Simulation summary

| formula | space group | functional | remark | net magnetic moment [μB/atom] |
|---|---|---|---|---|
| orthorhombic perovskite praseodymium gallate | - | r2SCAN | 4f moments left out | 0.0 |
| Ba2Cd3In | Cm | r2SCAN+rVV10 | - | 0.0 |
| rock-salt scandium monosulfide | - | PBEsol | - | 0.0 |
| YB2C2 | P4/mbm | optB86b-vdW | - | 0.0 |
| HfPt3 | Pmmn | r2SCAN | - | 0.0 |
| In2Te2S | Cc | r2SCAN | - | 0.0 |
| Sc2GeTe4 | I-42d | r2SCAN+rVV10 | - | 0.0 |
| LiMnHfSe4 | Imma | r2SCAN | - | 0.0 |
| Sc2In3Al | Cmmm | r2SCAN | - | 0.0 |
| TiS | P63/mmc | r2SCAN+rVV10 | - | 0.0 |
| CuSbS3 | R-3 | HSE06+D3 | - | 0.0 |
| BaLa2O2 | P3m1 | r2SCAN | - | 0.0 |
| ScInTe2 | R-3m | r2SCAN | - | 0.0 |
| LiRhAl3 | Cmcm | r2SCAN+rVV10 | - | 0.0 |
| ZrNi4Pt | F-43m | r2SCAN | - | 0.2 |
| TiMo | Cmmm | PBEsol | - | 0.0 |
| W4Co2C | Fd-3m | r2SCAN | - | 0.3 |
| Bi6CoO12 | P-1 | r2SCAN | - | 0.0 |
| TmNi6Ge6 | Immm | r2SCAN | 4f moments left out | 0.0 |
| orthorhombic nickel germanide | Pnma | r2SCAN | - | 0.0 |
| Fe2O(BO3) warwickite | P21/c | r2SCAN+U | - | 0.0 |
| La2TiO5 | Pnma | HSE06 | - | 0.0 |
| Ag2HgSiSe3S | Pmn21 | HSE06 | - | 0.0 |
| magnesium niobate | Pbcn | r2SCAN | - | 0.0 |
| CeCu2Zn3 | P6/mmm | r2SCAN | - | 0.0 |
| IrGa2Si2 | C2/m | r2SCAN | - | 0.0 |
| Sc2AsSe | P63/mmc | r2SCAN | - | 0.0 |
| zinc silicate phase III | - | HSE06 | - | 0.0 |
| Ni24Pt5 | I-43m | r2SCAN | - | 0.7 |
| Sc2ZrCo | Cmcm | r2SCAN | - | 0.0 |
| Sc2NiAs | P21/m | r2SCAN+rVV10 | the magnetic order is undecided | 0.0 |
| AlTa2O6 | P42/mnm | r2SCAN0 | - | 0.0 |